Simulation summary

HSE gives the (100) surface of TaGeSb (P4/nmm) (11.1 Å film) a work function of 4.43 eV.